Computed values

Ta₂Ca₄O₉ (P-3c1, No. 165) by r2SCAN meta-GGA -> density 5.49 g/cm³, decomposition energy (negative if stable) 16 meV/atom, crystal binding energy relative to isolated atoms 6.63 eV/atom
Fe₂O₁₃N₄ (Fdd2, No. 43) by r2SCAN+U+rVV10 -> density 2.66 g/cm³, decomposition energy (negative if stable) 22 meV/atom
TaScC₂ (Pnma, No. 62) by r2SCAN meta-GGA -> density 8.30 g/cm³, decomposition energy (negative if stable) 242 meV/atom, crystal binding energy relative to isolated atoms 7.37 eV/atom, DOS at E_F 0.23 per eV per atom
In₃Zr₂Na (P4/mmm, No. 123) by r2SCAN+rVV10 -> density 6.67 g/cm³, crystal binding energy relative to isolated atoms 3.83 eV/atom, DOS at E_F 0.643 per eV per atom
AlNaS₂ (R-3m, No. 166) by r2SCAN+rVV10 -> density 2.69 g/cm³, decomposition energy (negative if stable) 21 meV/atom, crystal binding energy relative to isolated atoms 4.16 eV/atom
AcI₃ (P2₁/m, No. 11) by r2SCAN+rVV10 -> density 5.83 g/cm³, decomposition energy (negative if stable) 32 meV/atom, crystal binding energy relative to isolated atoms 3.86 eV/atom
Ga₂Mn₅N (Cmmm, No. 65) by r2SCAN meta-GGA -> density 6.87 g/cm³, crystal binding energy relative to isolated atoms 3.63 eV/atom, DOS at E_F 0.352 per eV per atom
SnLa₂O (I-42d, No. 122) by r2SCAN meta-GGA -> density 6.21 g/cm³, decomposition energy (negative if stable) 193 meV/atom, crystal binding energy relative to isolated atoms 5.38 eV/atom
TiNb3Al8 (I4/mmm) by r2SCAN meta-GGA -> density 4.68 g/cm³, decomposition energy (negative if stable) 34 meV/atom, crystal binding energy relative to isolated atoms 4.82 eV/atom, DOS at E_F 0.36 per eV per atom
CuScCs₂P₂ (P-4m2, No. 115) by r2SCAN+rVV10 -> density 4.47 g/cm³, decomposition energy (negative if stable) 45 meV/atom, crystal binding energy relative to isolated atoms 3.64 eV/atom
FeBeZnRb₂Te₄ (C2/c, No. 15) by r2SCAN+rVV10 -> density 4.92 g/cm³, decomposition energy (negative if stable) 23 meV/atom, crystal binding energy relative to isolated atoms 3.15 eV/atom
Te₄S₂O₁₃ (Pm, No. 6) by r2SCAN+D4 -> density 4.51 g/cm³, decomposition energy (negative if stable) 46 meV/atom
CsTaTeO6 (Imma) by r2SCAN meta-GGA -> density 6.51 g/cm³, decomposition energy (negative if stable) -85 meV/atom, crystal binding energy relative to isolated atoms 5.26 eV/atom
Sc₅Te₄Se₄ (P-1, No. 2) by r2SCAN+rVV10 -> density 4.94 g/cm³, decomposition energy (negative if stable) 90 meV/atom, crystal binding energy relative to isolated atoms 4.79 eV/atom, DOS at E_F 0.11 per eV per atom
zinc blende GaAs by r2SCAN meta-GGA -> density 5.27 g/cm³, decomposition energy (negative if stable) -451 meV/atom, crystal binding energy relative to isolated atoms 3.30 eV/atom; vs measured: density 5.31 g/cm³ (zincblende, 300 K), cohesive energy 3.25 eV per atom (zincblende)
Pd₁₃Ni₂ (P-1, No. 2) by r2SCAN meta-GGA -> density 11.43 g/cm³, decomposition energy (negative if stable) 12 meV/atom, crystal binding energy relative to isolated atoms 4.17 eV/atom, DOS at E_F 1.05 per eV per atom
Co₃Ge (P-6m2, No. 187) by GGA-PBEsol -> density 9.04 g/cm³, decomposition energy (negative if stable) 250 meV/atom, DOS at E_F 0.68 per eV per atom
ZnHf4S8 (F-43m) by r2SCAN meta-GGA -> density 6.18 g/cm³, decomposition energy (negative if stable) 8 meV/atom, crystal binding energy relative to isolated atoms 5.55 eV/atom, DOS at E_F 0.39 per eV per atom
Li3FeAl2O6 (P43212) by r2SCAN+U -> density 2.91 g/cm³, decomposition energy (negative if stable) 35 meV/atom
Pd₃B (P2₁/c, No. 14), no spin by r2SCAN meta-GGA -> density 10.29 g/cm³, crystal binding energy relative to isolated atoms 4.87 eV/atom, DOS at E_F 0.326 per eV per atom; vs measured: Pd3B (Pnma): density 10.925 g/cm³ (X-ray)
Sr₃PBr₃ (I4₁32, No. 214) by r2SCAN+rVV10 -> density 3.74 g/cm³, decomposition energy (negative if stable) -4 meV/atom, crystal binding energy relative to isolated atoms 4.06 eV/atom
NiMgLa₄ (F-43m, No. 216) by r2SCAN meta-GGA -> density 5.82 g/cm³, decomposition energy (negative if stable) 1 meV/atom, crystal binding energy relative to isolated atoms 3.85 eV/atom, DOS at E_F 0.95 per eV per atom
WSb₂O₆ (P2₁/c, No. 14) by r2SCAN meta-GGA -> density 6.76 g/cm³, decomposition energy (negative if stable) -21 meV/atom, crystal binding energy relative to isolated atoms 5.18 eV/atom; vs measured: WSb2O6 (tungstibite, P21212): density 6.9 g/cm³ (single crystal)
Zr4TiCN4 (I4/m) by r2SCAN meta-GGA -> density 6.78 g/cm³, decomposition energy (negative if stable) 42 meV/atom, crystal binding energy relative to isolated atoms 7.16 eV/atom, DOS at E_F 0.34 per eV per atom
Zn₃HgTe₄ (I-42m, No. 121) by r2SCAN meta-GGA -> density 6.25 g/cm³, decomposition energy (negative if stable) 6 meV/atom, crystal binding energy relative to isolated atoms 2.21 eV/atom
Mg3Pd20Si6 (Fm-3m) by r2SCAN meta-GGA -> density 8.98 g/cm³, decomposition energy (negative if stable) 6 meV/atom, crystal binding energy relative to isolated atoms 4.63 eV/atom, DOS at E_F 0.36 per eV per atom
CeSmN2 (R-3m) by r2SCAN meta-GGA -> density 8.17 g/cm³, decomposition energy (negative if stable) -2 meV/atom, DOS at E_F 0.52 per eV per atom
AlVP₄O₁₄ (P2₁/c, No. 14) by r2SCAN+rVV10 -> density 3.05 g/cm³, decomposition energy (negative if stable) 20 meV/atom, crystal binding energy relative to isolated atoms 5.65 eV/atom
PbAs₂O₆ (C2/c, No. 15) by r2SCAN meta-GGA -> density 5.21 g/cm³, decomposition energy (negative if stable) 72 meV/atom, crystal binding energy relative to isolated atoms 4.17 eV/atom; vs measured: PbAs2O6 (P-31m): density 6.42 g/cm³ (288 K, specific gravity 15/15 C, crystalline salt)
PtNi₅TaTe₂ (C2/m, No. 12) by r2SCAN meta-GGA -> density 10.86 g/cm³, decomposition energy (negative if stable) 113 meV/atom, crystal binding energy relative to isolated atoms 4.83 eV/atom, DOS at E_F 0.42 per eV per atom
Zr₂SbN₂ (P6₃/mmc, No. 194) by r2SCAN meta-GGA -> density 6.54 g/cm³, decomposition energy (negative if stable) 101 meV/atom, crystal binding energy relative to isolated atoms 6.16 eV/atom, DOS at E_F 0.27 per eV per atom
Bi₄Nb₂₂BaCs (P4mm, No. 99) by r2SCAN+rVV10 -> density 7.80 g/cm³, decomposition energy (negative if stable) 79 meV/atom, crystal binding energy relative to isolated atoms 5.85 eV/atom, DOS at E_F 0.98 per eV per atom